First-principles data

r2SCAN ΔSCF on r2SCAN+rVV10 geometries run on TiO2(101) (anatase, clean surface), surface Ti atom (bonded to 5 O, and to N of the adsorbate; 0.6 Å below the adsorbate-free surface's top heavy atom) beside intact adsorbed SiMe3(NMe2), coverage 0.86 per nm² (remark: its lab check passed, but had no case like this; its calibration, in a metal, may not carry over; less sure, as electrons probably drifted into a level that the hole pulls down; less sure for a transition metal in a compound) finished: core-level Ti 2p3/2 binding energy (from the vacuum level of the adsorbate-free surface, calibrated to one measured line) = 463.34 eV
r²SCAN run on cubic ZnS, P_S, charge -1, Td symmetry, local vibrational mode: the 2nd highest of 2, mostly of atoms other than the defect's P, in a phonon gap (remark: its lab check passed, but had no case like this) finished: harmonic wavenumber = 230 cm-1, harmonic wavenumber (64-site cell, one k-point) = 231 cm-1
PBEsol ΔSCF on r2SCAN+rVV10 geometries run on bare Al(111), N atom (in H3N2; bonded to H and N, and to 2 Al of the surface) of the adsorbed product of the step N2H4 → NHNH2* + H* (N2H4 dissociates at a bond to H), coverage 0.91 per nm² (remark: not checked against measurements; the product may have lower forms) finished: core-level N 1s binding-energy shift (relative to N bonded to 2 H and N in gaseous N2H4, after adding the adsorbate-free surface's work function) = -1.91 eV
rev-vdW-DF2 run on Al(N(CH3)2)I2 adsorbed on Al/Cu-terminated θ-CuAl2(101) finished: zero-point energy change on adsorption = 0.02 eV, net Bader charge on the adsorbate = -0.26 e, work function change on adsorption (one adsorbate per 1.41 nm²) = 0.10 eV, highest harmonic wavenumber of the adsorbate = 3011 cm-1
rev-vdW-DF2 run on bare Si(001)-2×1, band of the Si-H stretch of SiH bonded to Ge and two Si (one mode per cell) at the reacting site after the step SiH3Cl(g) → SiH2Cl* + H* (at the two atoms of one dimer (bare Si and bare Ge)), 2.4 nm² cell (remark: the product may have lower forms) finished: harmonic wavenumber = 2080 cm-1
HSE06 run on HfZrO4 in Pc, Si on Hf's site next to W on Hf's site, an ordered alloy, in its lowest form at each charge (remark: it may have changed its form; not checked against measurements) finished: change in formation energy at a hydrostatic volume change of +1.5% (charge +2, Fermi level at the valence band top) = 4 meV, change in formation energy at -2% biaxial strain in the (001) plane (charge +2, Fermi level at the valence band top) = -163 meV, change in formation energy at +2% biaxial strain in the (001) plane (charge +2, Fermi level at the valence band top) = -419 meV
r²SCAN run on indium zinc oxide (amorphous, 5 In per 1 Zn), O atom (neighbours In at 2.10 Å (which has 5 O), In at 2.11 Å (6 O), In at 2.19 Å (6 O); 2.38 Å from the defect) at interstitial H (charge -1; as H on metal; nearest metals In at 1.8 Å, In at 2.1 Å, In at 2.8 Å, In at 3.1 Å and In at 3.2 Å) (remark: such values missed their lab check; a learned potential made the glass; usually not the lowest form at this charge) finished: quadrupole coupling C_Q of ¹⁷O = 3.92 MHz, field-gradient asymmetry η = 0.66
DD-r2SCAN run on HfSiO4 in I41/amd, Sn on Hf's site, net spin 1 μB at charge -1 and 0 μB at charge -2 (remark: one charge is never the lowest (negative U); such barriers missed their lab check, and real ones can be far lower) finished: classical capture barrier from the configuration-coordinate curves (electron capture at charge -1) = 0.31 eV, Marcus capture barrier (electron capture at charge -1) = 0.30 eV
harmonic transition-state theory on optB88-vdW//rev-vdW-DF2 run on the reaction Ru(dmpd)2* → Ru(CH3C(CH)CHC(CH2)CH3)(dmpd)* + H* on Ru(0001) precovered with 3.8 NH per nm², 1.59 nm² cell, dmpd: 2,4-dimethylpentadienyl (remark: the same calculation in rev-vdW-DF2 missed its lab check on clean surfaces' barriers; any barrier to entering the layer is left out; may be too fast, as any rise to the separated fragments isn't counted) finished: log10 of the reaction probability per collision from the gas (300 °C, if the layer doesn't block it) = 0.0
PBEsol on rescaled r2SCAN geometries run on Pt2Si in I4/mmm, freestanding 0.66 nm thick membrane with (101) surface orientation, made, 6 atomic layers, both faces Pt-terminated and cut 0.82 Å above the next Si layer finished: density of states at the Fermi level = 0.215 states/(eV atom)
LAK on r2SCAN geometries run on amorphous Ga-Zn oxide (Ga:Zn = 5:1), Ga atom (with a share of the trapped electrons; neighbours O at 1.90, 1.94 and 1.95 Å; H at 2.07 Å; nearest metal Ga at 2.57 Å; 1.61 Å from the defect) at an O vacancy holding one H (charge -1; as H on metal; the missing O was bonded to 3 Ga; nearest metals Ga at 1.6 Å, Ga at 1.7 Å, Ga at 2.2 Å, Ga at 3.2 Å and Ga at 3.3 Å) (remark: such values missed their lab check; a learned potential made the glass; metals trap two of the electrons) finished: quadrupole coupling C_Q of ⁷¹Ga = -22.4 MHz, field-gradient asymmetry η = 0.78
LAK on r2SCAN geometries run on amorphous form of In2O3, In atom (bonded to 6 O; 2.83 Å from the defect) at interstitial H (charge -1; as a hydroxyl; nearest metals In at 2.6 Å, In at 2.7 Å, In at 2.8 Å, In at 2.8 Å and In at 2.9 Å) (remark: such values missed their lab check, which had only other elements; a learned potential made the glass; metals trap two of the electrons, and in HSE06 such forms are almost never as stable as charge +1; includes a lasting rearrangement of the glass) finished: quadrupole coupling C_Q of ¹¹⁵In = -278 MHz
PBEsol ΔSCF on r2SCAN+rVV10 geometries run on Ir(111), with a quarter layer of O in fcc hollows (2×2), surface Ir atom (bonded to 9 Ir, and to Cl of the adsorbate; 1.2 Å below the adsorbate-free surface's top heavy atom) beside intact adsorbed GaCl3, coverage 0.98 per nm² (remark: its lab check passed, but had no case like this; at best metastable, as a reacted form is lower) finished: core-level Ir 4f7/2 binding energy (from the Fermi level, calibrated to one measured line) = 60.46 eV, core-level Ir 4f7/2 binding-energy shift (relative to the substrate's own line) = -0.35 eV
r2SCAN+rVV10 run on fivefold-coordinated site on ScF3(100), reaction Sc* + 3 F* + 3 H2O(g) → Sc vacancy + Sc(OH)3(g) + 3 HF(g) at a top Sc atom (originally bonded to 5 F), 1.62 nm² cell (remark: this method missed its lab check on which materials etch; includes a rearrangement of the surface; the vacancy's form may be peculiar to r2SCAN+rVV10) finished: overall reaction energy per atom removed = 7.32 eV
TASK run on an O vacancy near the interface of orthorhombic HfO2(100) on amorphous Al2O3, 1.0 Å into the amorphous Al2O3 from interface 2, at a site bonded to 2 Al + 1 Hf (remark: one site in one model; shallow levels aren't counted; a lower structure may be missing) finished: stable charge with the Fermi level at the VBM of orthorhombic HfO2 = 2 e, stable charge with the Fermi level at the CBM of orthorhombic HfO2 = 0.00 e
rev-vdW-DF2 run on reaction SiH3N(CH3)2* → N(CH3)2* + SiH3* on the Ni/Si termination of NiSi(111) precovered by iPr-amd at 1.3 per nm², 1.54 nm² cell, iPr-amd: N,N'-diisopropylacetamidinate (remark: this method missed its lab check on clean surfaces' barriers; an adsorbed state may be short-lived; only an estimate, as no saddle converged) finished: activation barrier from the adsorbed reactant = 0.19 eV